{"compound": "aqueous cleavage of the Si-O bond of Si(OH)2-O in the ring Si(OH)2O(SiH2O)4 (a cluster model of SiO2) by two HF", "system": "explicit solvation by 3 extra waters, 1 molar etchant in preassociated form, associative channel", "method": "LC-ωPBE-D3(BJ)/SMD//B3LYP-D4", "remark": "this method missed its lab check", "Gibbs free energy barrier at 25 °C (largest rise from the reactants or any preceding minimum) [kJ mol⁻¹]": 53.4, "log10 of the Eyring rate constant per bond (s⁻¹) at 25 °C and 1 M preassociated etchant": 3.4}
{"compound": "Ti3SiC2", "space_group": "P63/mmc", "system": "Sb diffusion by exchange with a vacancy, occupying the Si lattice site, associated with a missing Si atom", "method": "RPBE on r2SCAN geometries", "remark": "not checked against measurements; activation energies built on it missed their lab check", "migration energy in the (001) plane [eV]": 0.72, "E_saddle,max (solute hops) − E_min (solute–vacancy pair) [eV]": 0.72}